{"formula": "antipolar orthorhombic (Pbca) ZrO2 with Y on 6.25% of the cation sites and compensating vacancies on 1.56% of the O sites, with the dopants filling adjacent cation planes in turn, normal to the polar phase's c axis", "case": "Zr30Y2O63 supercell, zero stress", "xc": "HSE06 on r2SCAN+rVV10 geometries", "remark": "not checked against measurements", "relative energy with respect to the ferroelectric Pca2_1 phase [meV per formula unit]": -4.9}
{"formula": "amorphous SiO2 with 4.1×10¹⁴ OH/cm²", "case": "reaction O-H* + Mo(PhEt)2 → O-Mo(PhEt)(PhEt·H)* (Mo(PhEt)2 = bis(ethylbenzene)molybdenum) at a full inhibitor layer of bis(dimethylamino)dimethylsilane (bound by SiMe2(NMe2)2 + H* → SiC4H12N* + C2H7N; 2.1 per nm²), less one molecule per cell,, supercell area 1.45 nm², p_gas = 10 Pa", "xc": "transition-state theory on optB88-vdW//r2SCAN+rVV10", "remark": "not checked against measurements; a lower path may exist; a spectator ligand has slipped on or left its metal; an unconfirmed saddle; one patch of a glass that a learned potential made; the reference layer relaxed to a lower form; the slab has a lower form; with estimated vibrations", "Arrhenius activation energy referenced to the adsorbed state at 250 °C [eV]": 2.45, "log10 of the surface reaction rate constant relative to the adsorbed state, k in s⁻¹, T = 250 °C": -10.9, "log10 of the backward rate constant (s⁻¹) at 250 °C": -2.4, "base-10 logarithm of the reactive sticking coefficient, 250 °C": -18.2}
{"formula": "an isolated pair of neutral F and Sn atoms", "case": "lowest electronic state found, spin-unrestricted", "xc": "scalar-relativistic r2SCAN", "⟨S²⟩ at 1.1 Å": 0.76, "⟨S²⟩ at 1.2 Å": 0.76, "⟨S²⟩ at 1.3 Å": 0.76, "⟨S²⟩ at 1.4 Å": 0.76, "⟨S²⟩ at 1.5 Å": 0.76, "⟨S²⟩ at 1.6 Å": 0.76}
{"formula": "single H2O inserted into amorphous In-Ga-Zn oxide (3:2:1 cation ratio) as an intact molecule or an OH pair", "case": "at a site beside a void where it rests at charge 0 as two hydroxyls, with O bonded to In at 2.11 Å, In at 2.14 Å, and O bonded to Zn at 1.99 Å, In at 2.06 Å, Fermi level at the conduction band minimum, against water vapour", "xc": "HSE06 (relaxed in HSE06)", "remark": "a learned potential made the glass; not checked against measurements, and a related check on crystals missed; without dispersion; one site in one model", "energy of formation for charge state 0 [eV]": -0.86}
{"formula": "gas-phase reaction BiH2(NEtMe) → BiH + HNEtMe", "xc": "ωB97M(2)//PBE0-D3(BJ)", "remark": "not checked against measurements; the products need a change of spin", "single-step enthalpy barrier at 298 K [kJ mol⁻¹]": 133.3}
{"formula": "HfZrO4", "sg": "P21", "case": "interstitial Na, an ordered alloy", "xc": "HSE06 hybrid DFT", "dNN(Na–O) at q = +1 [Å]": 2.00, "dNN(Na–O) at q = 0 [Å]": 2.02}
{"formula": "amorphous InGaZnO4 of low density (4.75 g/cm³)", "case": "O atom (bonded to 1 In and 2 Ga at 1.89 to 2.12 Å), defect-free, quenched sample 5", "xc": "r2SCAN meta-GGA", "remark": "such values missed their lab check; a learned potential made the glass", "¹⁷O quadrupole coupling C_Q (eQV_zz/h) [MHz]": 4.95, "asymmetry parameter of the nuclear quadrupole interaction": 0.13}
{"formula": "amorphous oxide with a metal composition of In:Ga:Zn = 2:1:3", "case": "O atom (bonded to 1 In, 1 Ga and 2 Zn; 3.70 Å from the defect) at interstitial H (charge -1; as H on metal; nearest metals Zn at 1.7 Å, In at 2.0 Å, Zn at 3.0 Å, In at 3.0 Å and Zn at 3.5 Å)", "xc": "HSE06 on r2SCAN geometries", "remark": "such values missed their lab check; a learned potential made the glass; usually not the lowest form at this charge", "¹⁷O quadrupole coupling C_Q (eQV_zz/h) [MHz]": -2.77}
{"formula": "amorphous In-Zn oxide (In:Zn = 1:2)", "case": "Zn atom (neighbours O at 1.93, 1.95, 1.96 and 2.05 Å; nearest metal Zn at 3.02 Å; 2.3 Å from the defect) at interstitial H (charge +1; as a hydroxyl; nearest metals Zn at 2.3 Å, In at 2.6 Å, In at 2.8 Å, In at 2.9 Å and Zn at 3.2 Å)", "xc": "r2SCAN meta-GGA", "remark": "such values missed their lab check; a learned potential made the glass", "⁶⁷Zn NQCC (C_Q) [MHz]": 16.4, "asymmetry parameter of the nuclear quadrupole interaction": 0.48}
{"formula": "the Σ3 (110)/(114)[1-10] asymmetric tilt grain boundary in rock-salt TiN", "xc": "r2SCAN meta-GGA", "site-to-nucleus distance of the largest interstitial site [Å]": 2.01}
{"formula": "wurtzite AlN with B on 16.7% of the cation sites", "case": "(0001) film at +2% biaxial strain, one quasi-random Al40B8N48 cell", "xc": "HSE06 on r2SCAN+rVV10 geometries", "remark": "this method missed its lab check", "calculated VBM–CBM gap (counting any defect levels) [eV]": 5.42}
{"formula": "bare Ge(001)-2×1 surface", "case": "reaction SiH2Cl2(g) → SiHCl2* + H* (dissociative adsorption; SiHCl2 goes to the Sn atom and H to the Ge atom) at neighbouring atoms of two dimers in one row (bare Ge and bare Sn), 2.56 nm² surface cell", "xc": "rev-vdW-DF2//r2SCAN+rVV10", "remark": "r2SCAN+rVV10 missed its lab check on barriers", "activation energy from the adsorbed state [eV]": 0.58, "TS energy vs. separated reactants [eV]": 0.24, "reverse activation barrier Ea(rev) [eV]": 0.98, "overall barrier height, largest energy difference between any state and a later, higher one [eV]": 0.58}
{"formula": "O vacancy near the o-Hf0.5Zr0.5O2(100)/a-SiO2 interface", "case": "layer: amorphous SiO2, distance from interface 1: 4.4 Å, bonded atoms: 2 Si", "xc": "r2SCAN meta-GGA", "remark": "one site in one model; shallow levels aren't counted", "lowest-energy charge state with the Fermi level at the valence-band maximum of orthorhombic Hf0.5Zr0.5O2 [e]": 2, "stable charge q for EF at the CBM of orthorhombic Hf0.5Zr0.5O2 [e]": 0.00}
{"formula": "NH2 adsorbed on Ru(0001), with a full layer of H in fcc hollows", "case": "coverage 0.99 per nm², intact", "xc": "r2SCAN+rVV10", "remark": "not checked against measurements; at best metastable, as a reacted form is lower in r2SCAN+rVV10; a bond of the surface opens", "ΔE_ads (negative means binding) [eV]": -2.07}
{"formula": "AbA BcB CaC AbA BcB CaC AbA BcB-stacked 8-layer WS2", "case": "site letters run upward through the stack, cations lowercase and anions uppercase", "xc": "r2SCAN+rVV10", "remark": "not checked against measurements", "Ev(Γ) vs. top-surface vacuum level [eV]": -5.409, "layer-resolved VBM weight (layer 1, numbered bottom to top) [%]": 0.00, "layer-resolved VBM weight (layer 2, numbered bottom to top) [%]": 0.00, "layer-resolved VBM weight (layer 3, numbered bottom to top) [%]": 0.00, "layer-resolved VBM weight (layer 4, numbered bottom to top) [%]": 2, "layer-resolved VBM weight (layer 5, numbered bottom to top) [%]": 12}
{"formula": "Si2N2O", "sg": "Cmc21, no. 36", "case": "complex of a F atom occupying an O lattice site and a N vacancy, charge -1, spin 1/2, about C1 symmetry, nucleus: O with 2 Si at 1.63 to 1.64 Å, 4.39 Å from the atom with the most spin", "xc": "HSE06 hybrid DFT", "oxygen-17 hyperfine interaction tensor eigenvalue closest to zero [MHz]": -19.2, "¹⁷O A-tensor eigenvalue of intermediate magnitude [MHz]": -19.4, "¹⁷O A-tensor eigenvalue of largest magnitude [MHz]": -22.8, "A_iso^core(¹⁷O) [MHz]": 0.37}
{"formula": "monoclinic HfO2", "case": "complex of a F atom occupying an O lattice site and an O vacancy, at O sites with 3 Hf neighbors (average 2.08 Å) and 3 Hf neighbors (average 2.08 Å), spin moment 1 μB in the +2 charge state and 0 μB in the +1 charge state, with the +1 charge state in a metastable structure", "xc": "DD-r2SCAN", "remark": "the pair isn't bound at some charges", "mass-weighted lattice relaxation ΔQ between the +2 and +1 charge states [amu^½ Å]": 3.39, "largest atom displacement on changing charge state, +2/+1 [Å]": 0.16}
{"formula": "Sb + Ba system (two neutral atoms in free space)", "case": "head-on impact, CM-frame energies, lowest electronic state obtained", "xc": "scalar-relativistic LDA", "remark": "not checked against measurements", "minimum interatomic separation R_min in a collision at 1000 eV [Å]": 0.743, "minimum interatomic separation R_min in a collision at 3000 eV [Å]": 0.535}
{"formula": "reaction MoH2Cp2* + O* → MoH2(Cp)* + cyclo[CH(O)CHCHCHCH]* on Mo(110) precovered with 11.4 O per nm²", "case": "surface cell area 1.75 nm²", "xc": "rev-vdW-DF2", "remark": "this method missed its lab check on clean surfaces' barriers; the layer rearranges into a lower form than its reference; the layer has a lower arrangement that the search missed; the barrier may be far too high, as the path may not begin at the reactant's lowest pose; the barrier may be too low, as DFT didn't follow the whole path; DFT didn't follow the whole path", "reaction barrier referenced to the separately adsorbed reactants [eV]": 1.78}
{"formula": "Cl-terminated Si(100)-(2×1) (one Cl per dimer atom)", "case": "C atom (in C4H10AlO; bonded to H, O and 2 C) of reacted AlMe2(OiPr) (split into C4H10AlClO (with Cl from the slab, with no bond to the surface) and CH3 (on Si)), adsorbed at an areal density of 0.85/nm²", "xc": "r2SCAN on r2SCAN+rVV10 geometries", "remark": "other products may be lower", "net Bader charge of the carbon atom in the ground state [e]": 0.55, "atoms-in-molecules (AIM) charge on C with the core vacancy present and its charge counted [e]": -0.55, "Bader electron gain ΔN of the adsorbate in response to core ionization (overestimates the transferred charge)": 0.10}
{"formula": "gas-phase electron-impact dissociative ionization SnCl(NH2) + e⁻ → Cl⁺ + Sn(NH2) + 2e⁻", "xc": "PBE0-D3(BJ)//ωB97X-D3(BJ)", "remark": "not checked against measurements", "thermodynamic threshold energy at 0 K [eV]": 17.06}
{"formula": "AlI adsorbed on Al/Ni-terminated NiAl(110) precovered with 10.7 O per nm²", "case": "0.94 nm² cell", "xc": "rev-vdW-DF2", "remark": "the surface itself rearranges", "d(Al_ads–Ni_surf), shortest [Å]": 2.76, "shortest bond between an Al atom of the adsorbate and an Al atom of the surface [Å]": 2.85, "Al–I bond length in the adsorbate [Å]": 2.48}
{"formula": "adsorbed NH on the (111) surface of copper", "case": "surface cell area 0.9 nm²", "xc": "rev-vdW-DF2", "remark": "at best metastable in rev-vdW-DF2; lies above a mixture of thinner and denser layers in rev-vdW-DF2; may be far too high, as forms that rebuild the surface were set aside", "E_f per adsorbate at 12.2 nm⁻² (average, referenced to NH3(g) and H2(g)) [eV]": 1.70}
{"formula": "gas-phase dissociation Te(vinyl)2⁻ → Te(vinyl) + C2H3⁻", "xc": "ωB97M-V//ωB97X-D3(BJ)", "remark": "not checked against measurements; the ion is at best metastable", "dissociation energy D_0 [eV]": 1.53}
{"formula": "O vacancy with added N near the amorphous SiO2/amorphous InGaZnO4 interface", "case": "a-InGaZnO4 side of interface 1, d = 6.4 Å", "xc": "TASK", "remark": "one site in one model; a metastable level in HSE06; the glass itself may hold the carrier; includes a wider rearrangement of the stack; an unsure charge correction; the same calculation in HSE06 missed its lab check", "Et − Ev (+4/+3), a-InGaZnO4 [eV]": 1.65, "Et − Ev (+3/+2), a-InGaZnO4 [eV]": 0.85}
{"formula": "silicon oxidation by aqueous Cl2 in the cluster approximation (Si-Si bond of Si(OH)3-SiH3)", "case": "single-step oxidation in 1 M etchant, 3 extra water molecules treated explicitly", "xc": "ωB97M-V/SMD//B3LYP-D4", "remark": "this method missed its lab check", "gas-phase electronic contribution to the activation free energy at 25 °C [kJ mol⁻¹]": 13.5, "continuum solvation contribution to ΔG‡ at 25 °C [kJ mol⁻¹]": 6.6, "ZPE part of the Gibbs barrier (25 °C) [kJ mol⁻¹]": 8.5, "thermal enthalpy correction to ΔG‡ (excluding ZPE) at 25 °C [kJ mol⁻¹]": -2.2, "contribution of the entropy of activation to ΔG‡ at 25 °C (−TΔS‡) [kJ mol⁻¹]": 58.1}
{"formula": "amorphous TiO2 with 4.1 OH per nm²", "case": "tetrakis(dimethylamido)hafnium adsorbed on a full inhibitor layer of (dimethylamino)trimethylsilane (bound by SiMe3(NMe2) + H* → SiC3H9* + C2H7N; 3.4 per nm²), less one molecule per cell,, 1.46 nm² cell, gas at 10 Pa", "xc": "transition-state theory on rev-vdW-DF2//r2SCAN+rVV10", "remark": "not checked against measurements; one patch of a glass that a learned potential made; with estimated vibrations", "log₁₀ of the equilibrium fractional surface coverage of the undissociated molecule at 250 °C, reactions excluded": -8.3}
{"formula": "In-Zn-O in the amorphous phase (In:Zn at. ratio 1:3)", "case": "Zn atom (bonded to 4 O; 3.23 Å from the defect) at an O vacancy (charge 0; the missing O was bonded to 2 In and 2 Zn; nearest metals In at 1.7 Å, Zn at 2.3 Å, In at 2.5 Å, Zn at 2.6 Å and Zn at 3.1 Å)", "xc": "r2SCAN meta-GGA", "remark": "not checked against measurements; a learned potential made the glass; it may ionize in a larger cell; includes a lasting rearrangement of the glass; with the core hole its sign may differ", "Zn 1s BE shift (initial state only) vs. mean Zn BE of the defect-free film [eV]": 0.62, "initial-state zinc 1s core-electron binding energy minus that of the same atom without the defect [eV]": 0.04}
{"formula": "short-circuited Rh/o-ZrO2/Rh heterostructure (polar Pca2_1 phase, all layers (111)-oriented)", "case": "6 cation layers thick, fcc Rh strained to match the film, abrupt interfaces, single domain, polarization referenced to cubic fluorite", "xc": "RPBE on r2SCAN+rVV10 geometries", "remark": "the same calculation in r2SCAN+rVV10 missed its lab check; includes any change in the interface's bonding", "ΔφBn on switching P from pointing toward the electrode to pointing away from it [eV]": -0.11}
{"formula": "CH2CO on the (111) surface of iridium precovered with 15.5 zinc atoms per nm²", "case": "surface cell area 1.03 nm²", "xc": "optB88-vdW//rev-vdW-DF2", "remark": "the same calculation in rev-vdW-DF2 missed its lab check on clean surfaces", "binding energy to the surface (negative if bound) [eV]": -0.38, "adsorption energy relative to that on the clean surface (positive = destabilized) [eV]": 1.36}
{"formula": "beta-SiC", "case": "P atom occupying a Si lattice site, q = +1, n_def = 1 × 10²⁰ cm⁻³, no scattering by free carriers", "xc": "HSE06 (partly with r2SCAN force constants) + T-matrix and Boltzmann transport", "remark": "the same calculation in r2SCAN missed its lab check on dopants that give free carriers; the defect's scattering is probably a little low", "κ_lat at room temperature with boundary scattering (L = 20 nm) [W m-1 K-1]": 38.4, "κ_lat at room temperature with boundary scattering (L = 100 nm) [W m-1 K-1]": 116, "κ_lat at room temperature with boundary scattering (L = 1000 nm) [W m-1 K-1]": 284}
{"formula": "gaseous MnCl(CO)3⁻", "case": "doublet, anion of: tricarbonylchloromanganese", "xc": "ωB97X-D3(BJ)", "largest carbon–manganese–chlorine bond angle [°]": 136}